Calculated properties

Task: estimate the PBEsol result for Sn<sub>3</sub>Au in Pm-3m (remark: without LO-TO splitting).
Answer: maximum zone-center phonon frequency (no LO-TO splitting) 122 cm-1

Task: estimate the PBEsol result for B1 LaP (under uniaxial strain of +1.5% in the [001] direction, other dimensions fixed).
Answer: DOS near E<sub>F</sub> (about ±0.2 eV) 0.108 states/eV per atom, elastic strain energy 3.148 meV per atom and uniaxial stress (tension positive) 2.467 GPa

Task: estimate the r2SCAN result for Rh<sub>2</sub>CaP<sub>2</sub> in I4/mmm.
Answer: ρλ along the c-axis 13.62 10⁻¹⁶ Ω m²

Q: What does HSE06@PBE give for brucite-type ZnH<sub>2</sub>O<sub>2</sub>?
A: The theoretical lowest direct bandgap is 4.922 eV.